Simulation summary

Within r²SCAN+rVV10 shifted to the HSE06 gap, AlH₂Cl₃ (space group #63) is found to have a refractive index na at 589 nm of 1.67, a nb(589 nm) of 1.63 and an index of refraction along c at a wavelength of 589 nm of 1.68.
tetragonal VIr was studied in r²SCAN + SOC, where its magnetocrystalline anisotropy constant equals 2.05 MJ/m³ and its magnetocrystalline anisotropy energy equals 0.35 meV per magnetic atom.